First-principles data

When AuRh5Mn6 (space group Immm, no. 71) is calculated with r²SCAN, the sizes of spin moments (with spin-orbit coupling, Mn) is 3.95 μB.